Simulation summary

NbSiC2 (P3m1) / PET-OMat-S (machine-learned potential) / second-order elastic constant C44: 21.02 GPa / Poisson's ratio from the Hill-averaged bulk and shear moduli: 0.358 / isotropic aggregate VP: 7.389 km s⁻¹ / aggregate shear-wave velocity VS: 3.477 km s⁻¹ / Debye temperature from elastic constants: 502.7 K
CsRbTiF6 (P3m1) / PET-MAD-S 1.6+D3(BJ) (machine-learned potential) / second-order elastic constant C44: 16.93 GPa / Poisson's ratio from the Hill-averaged bulk and shear moduli: 0.266 / isotropic aggregate VP: 3.628 km s⁻¹ / aggregate shear-wave velocity VS: 2.047 km s⁻¹ / Debye temperature from elastic constants: 264.4 K
MoFeAl (I4mm) / MACE-MPA-0 (machine-learned potential) / second-order elastic constant C44: 101.8 GPa / Poisson's ratio from the Hill-averaged bulk and shear moduli: 0.335 / isotropic aggregate VP: 6.493 km s⁻¹ / aggregate shear-wave velocity VS: 3.233 km s⁻¹ / Debye temperature from elastic constants: 457.0 K
TiRhCoAl (P4mm) / MACE-MPA-0 (machine-learned potential) / second-order elastic constant C44: 92.17 GPa / Poisson's ratio from the Hill-averaged bulk and shear moduli: 0.322 / isotropic aggregate VP: 6.309 km s⁻¹ / aggregate shear-wave velocity VS: 3.234 km s⁻¹ / Debye temperature from elastic constants: 454.2 K
CsAuO (I4/mmm) / r2SCAN+rVV10 / second-order elastic constant C44: 5.93 GPa / Poisson's ratio from the Hill-averaged bulk and shear moduli: 0.332 / isotropic aggregate VP: 2.461 km s⁻¹ / aggregate shear-wave velocity VS: 1.234 km s⁻¹ / Debye temperature from elastic constants: 139.0 K
VCrSe2 (P-3m1) / SevenNet-0 (machine-learned potential) (remark: not the ground state) / second-order elastic constant C44: 50.95 GPa / Poisson's ratio from the Hill-averaged bulk and shear moduli: 0.159 / isotropic aggregate VP: 3.587 km s⁻¹ / aggregate shear-wave velocity VS: 2.284 km s⁻¹ / Debye temperature from elastic constants: 286.1 K
TaCo2Ni (R-3m) / SevenNet-0 (machine-learned potential) / second-order elastic constant C44: 48.24 GPa / highest zone-center phonon frequency of the computed cell: 253.8 cm^-1 / Poisson's ratio from the Hill-averaged bulk and shear moduli: 0.401 / isotropic aggregate VP: 5.097 km s⁻¹ / aggregate shear-wave velocity VS: 2.077 km s⁻¹ / Debye temperature from elastic constants: 304.8 K
RuRhAl2 (P4/mmm) / GGA-PBE / second-order elastic constant C44: 117.7 GPa / Poisson's ratio from the Hill-averaged bulk and shear moduli: 0.260
Ta8N5 (P4/mmm) / PET-MAD-S 1.6 (machine-learned potential) / second-order elastic constant C44: 81.12 GPa / Poisson's ratio from the Hill-averaged bulk and shear moduli: 0.311
Ge2SnN4 (R3m) / PET-MAD-S 1.6 (machine-learned potential) / second-order elastic constant C44: 118.5 GPa / highest zone-center phonon frequency of the computed cell: 877.0 cm^-1
HgZnSSe (P3m1) / r2SCAN+rVV10 / second-order elastic constant C44: 15.75 GPa / Poisson's ratio from the Hill-averaged bulk and shear moduli: 0.362 / isotropic aggregate VP: 3.711 km s⁻¹ / aggregate shear-wave velocity VS: 1.728 km s⁻¹ / Debye temperature from elastic constants: 201.0 K
Ga3Al2P3As2 (R3m) / PET-OMat-S (machine-learned potential) / second-order elastic constant C44: 39.29 GPa / Poisson's ratio from the Hill-averaged bulk and shear moduli: 0.242 / Vickers hardness (empirical model): 6.685 GPa / isotropic aggregate VP: 5.830 km s⁻¹ / aggregate shear-wave velocity VS: 3.401 km s⁻¹ / Debye temperature from elastic constants: 401.1 K
Cd5S3SeTe (R3m) / Stillinger-Weber (force field) / second-order elastic constant C44: 30.37 GPa
TaNbW3 (I4mm) / MACE-MPA-0 (machine-learned potential) / second-order elastic constant C44: 85.65 GPa
LaPrZn6Si4 (P6/mmm) / PET-OMat-S (machine-learned potential) / second-order elastic constant C44: 23.61 GPa / highest zone-center phonon frequency of the computed cell: 307.6 cm^-1
Ga3Al2As4Sb (R3m) / PET-OMAD-S (machine-learned potential) / second-order elastic constant C44: 30.15 GPa / Poisson's ratio from the Hill-averaged bulk and shear moduli: 0.259 / Vickers hardness (empirical model): 5.177 GPa
HgZnSeTe (P3m1) / PET-OMAD-S (machine-learned potential) / second-order elastic constant C44: 14.61 GPa / Poisson's ratio from the Hill-averaged bulk and shear moduli: 0.350 / isotropic aggregate VP: 3.141 km s⁻¹ / aggregate shear-wave velocity VS: 1.507 km s⁻¹ / Debye temperature from elastic constants: 165.5 K
LiAlO2 (P4/mmm) / GGA-PBEsol / second-order elastic constant C44: 188.6 GPa
Fe3Ni2 (R-3m) / EAM (force field) / second-order elastic constant C44: 45.98 GPa
ScHf2C3 (P-3m1) / SevenNet-0 (machine-learned potential) / second-order elastic constant C44: 151.0 GPa
Co2NiCu2Al5 (P4mm) / PET-OMat-S (machine-learned potential) / second-order elastic constant C44: 112.5 GPa / Poisson's ratio from the Hill-averaged bulk and shear moduli: 0.296
In2PSb (R3m) / MACE-MPA-0 (machine-learned potential) / second-order elastic constant C44: 15.99 GPa
YScIn2N4 (R3m) / PET-OMat-S (machine-learned potential) / second-order elastic constant C44: 82.09 GPa / Poisson's ratio from the Hill-averaged bulk and shear moduli: 0.253
Ga4C3 (R-3m) / PET-OMAD-S (machine-learned potential) / second-order elastic constant C44: 81.94 GPa / Poisson's ratio from the Hill-averaged bulk and shear moduli: 0.236 / isotropic aggregate VP: 6.541 km s⁻¹ / aggregate shear-wave velocity VS: 3.846 km s⁻¹ / Debye temperature from elastic constants: 549.0 K